DFT results

1. BrClGe<sub>4</sub>P<sub>2</sub>, two-dimensional structure, +1.5% uniaxial strain in its plane, at right angles to a shortest lattice vector: GGA-PBEsol energy relative to the unstrained cell 0.405 meV/atom, uniaxial stress, positive in tension 0.564 N/m
2. trigonal N<sub>2</sub>VZr (P-3m1), -4.5% biaxial strain in the (0001) plane, other dimensions held: SevenNet-l3i5 (machine-learned potential) energy relative to the unstrained cell 88.63 meV/atom, mean in-plane stress, positive in tension -31.85 GPa
3. MgCd5S3Te3 (Pm), +2.4% biaxial strain in the (001) plane: PET-OMat-S (machine-learned potential) energy relative to the unstrained cell 8.245 meV/atom, mean in-plane stress, positive in tension 1.746 GPa
4. tetragonal Hf<sub>3</sub>N<sub>7</sub>TiZr<sub>3</sub> (I4mm), -3.6% biaxial strain in the (100) plane: PET-MAD-S 1.6 (machine-learned potential) energy relative to the unstrained cell 43.08 meV/atom, mean in-plane stress, positive in tension -17.48 GPa
5. alpha-quartz GeO2 (P3221), +3% biaxial strain in the (0001) plane: GGA-PBEsol energy relative to the unstrained cell 4.091 meV/atom, mean in-plane stress, positive in tension 1.842 GPa
6. CuAu-ordered Al<sub>0.5</sub>Ga<sub>0.5</sub>N, +2% biaxial strain in the (001) plane: DFT-LDA energy relative to the unstrained cell 6.741 meV/atom, mean in-plane stress, positive in tension 4.976 GPa
7. tetragonal AlCoFeNi (P4mm), +3% shear strain between [100] and [001]: MACE-MPA-0 (machine-learned potential) energy relative to the unstrained cell 3.978 meV/atom, shear stress 3.586 GPa
8. monoclinic zirconium oxide (P2<sub>1</sub>/c), +1.5% uniaxial strain along [010]: rigid-ion Morse (force field) energy relative to the unstrained cell 2.608 meV/atom, uniaxial stress, positive in tension 4.873 GPa
9. rhombohedral Bi<sub>2</sub>FeO<sub>6</sub>Ru (R3), +1.5% uniaxial strain along [0001]: SevenNet-l3i5 (machine-learned potential) energy relative to the unstrained cell 0.566 meV/atom, uniaxial stress, positive in tension 0.951 GPa
10. cubic ordered Sn<sub>0.125</sub>Si<sub>0.375</sub>Ge<sub>0.5</sub> (P-43m), -2% biaxial strain in the (001) plane: GFN1-xTB (tight binding) energy relative to the unstrained cell 6.507 meV/atom, mean in-plane stress, positive in tension -2.189 GPa
11. tetragonal GeSc<sub>2</sub>Se<sub>2</sub>Te<sub>2</sub> (I-4m2), +2% biaxial strain in the (001) plane: PET-OMat-S (machine-learned potential) energy relative to the unstrained cell 8.250 meV/atom, mean in-plane stress, positive in tension 2.358 GPa
12. monoclinic CN<sub>5</sub>Nb<sub>3</sub>Ta<sub>3</sub> (Cm), +0.8% biaxial strain in the (001) plane: MACE-MPA-0 (machine-learned potential) energy relative to the unstrained cell 2.572 meV/atom, mean in-plane stress, positive in tension 4.676 GPa
13. Zn2SeTe (P3m1), +1% uniaxial strain along [0001]: SevenNet-l3i5 (machine-learned potential) energy relative to the unstrained cell 0.671 meV/atom, uniaxial stress, positive in tension 0.802 GPa
14. orthorhombic lead tetrafluorostannate (C222<sub>1</sub>), +2% biaxial strain in the (010) plane, other dimensions held: PET-OMAD-S (machine-learned potential) energy relative to the unstrained cell 3.531 meV/atom, mean in-plane stress, positive in tension 1.530 GPa
15. Hf<sub>4</sub>PtS<sub>8</sub>SeTe, two-dimensional structure, +2.25% biaxial strain in its plane: PET-OMat-S (machine-learned potential) energy relative to the unstrained cell 8.290 meV/atom, mean in-plane stress, positive in tension 1.508 N/m
16. MgPtTiO4 (Imma), -1% uniaxial strain along [001]: MACE-MPA-0 (machine-learned potential) energy relative to the unstrained cell 0.188 meV/atom, uniaxial stress, positive in tension -0.454 GPa
17. GeSi4C4Sn (P3m1), +2% biaxial strain in the (10-10) plane: GGA-PBEsol (remark: doubtful) energy relative to the unstrained cell 10.12 meV/atom
18. trigonal Cd<sub>6</sub>S<sub>3</sub>Se<sub>2</sub>Te (P3m1), +0.75% biaxial strain in the (0001) plane: SevenNet-l3i5 (machine-learned potential) energy relative to the unstrained cell 0.747 meV/atom, mean in-plane stress, positive in tension 0.551 GPa
19. cubic silver(I) chloride (F-43m), +2% uniaxial strain along [110]: PET-OMAD-S (machine-learned potential) energy relative to the unstrained cell 0.283 meV/atom, uniaxial stress, positive in tension 0.206 GPa
20. wurtzite cadmium(II) telluride, +1.6% biaxial strain in the (0001) plane, other dimensions held: SevenNet-l3i5+D3(BJ) (machine-learned potential) energy relative to the unstrained cell 4.864 meV/atom, mean in-plane stress, positive in tension 1.351 GPa
21. tetragonal CdNa<sub>4</sub>Tl<sub>3</sub> (P-4m2), -2% biaxial strain in the (100) plane: PET-OMAD-S (machine-learned potential) energy relative to the unstrained cell 3.320 meV/atom, mean in-plane stress, positive in tension -1.121 GPa
22. trigonal AlAs<sub>2</sub>Ga<sub>5</sub>P<sub>4</sub> (P3m1), -1.6% uniaxial strain along [11-20]: PET-OMat-S (machine-learned potential) energy relative to the unstrained cell 1.826 meV/atom, uniaxial stress, positive in tension -1.681 GPa
23. trigonal AgCu<sub>2</sub>Sb (P3m1), -1.5% uniaxial strain along [11-20]: MACE-MPA-0 (machine-learned potential) energy relative to the unstrained cell 0.348 meV/atom, uniaxial stress, positive in tension -0.418 GPa
24. rhombohedral ordered AlP<sub>0.5</sub>As<sub>0.5</sub> (R3m), +1% biaxial strain in the (0001) plane, other dimensions held: DFT-LDA energy relative to the unstrained cell 2.683 meV/atom, mean in-plane stress, positive in tension 1.963 GPa
25. YGaAlN3 (Cm), +1.5% shear strain between [001] and [100]: GGA-PBEsol energy relative to the unstrained cell 0.803 meV/atom, shear stress 1.342 GPa
26. trigonal As<sub>3</sub>BGa<sub>2</sub> (P3m1), +2.4% biaxial strain in the (10-10) plane: PBE+D3 energy relative to the unstrained cell 12.13 meV/atom, mean in-plane stress, positive in tension 3.824 GPa
27. tetragonal ordered Sc<sub>0.8</sub>In<sub>0.2</sub>N (I4/m), -1% biaxial strain in the (001) plane: GGA-PBEsol energy relative to the unstrained cell 3.156 meV/atom, mean in-plane stress, positive in tension -4.451 GPa
28. ordered W<sub>0.5</sub>Mo<sub>0.5</sub>S<sub>2</sub>, two-dimensional structure, +1.5% biaxial strain in its plane: GFN1-xTB (tight binding) energy relative to the unstrained cell 5.108 meV/atom, mean in-plane stress, positive in tension 1.744 N/m
29. W (Im-3m), +1.5% biaxial strain in the (110) plane: GFN1-xTB (tight binding) energy relative to the unstrained cell 12.63 meV/atom, mean in-plane stress, positive in tension 7.185 GPa
30. Ni9Ga3C (P4/mmm), +1.5% biaxial strain in the (001) plane, other dimensions held: GGA-PBE energy relative to the unstrained cell 5.996 meV/atom, mean in-plane stress, positive in tension 5.518 GPa
31. rhombohedral CoNiSi<sub>4</sub> (R-3m), -2.4% biaxial strain in the (0001) plane, other dimensions held: GFN1-xTB (tight binding) energy relative to the unstrained cell 16.00 meV/atom, mean in-plane stress, positive in tension -8.167 GPa
32. Fe2Co2Ni (R3m), +1.5% uniaxial strain along [11-20], other dimensions held: MEAM (force field) energy relative to the unstrained cell 2.303 meV/atom, uniaxial stress, positive in tension 4.242 GPa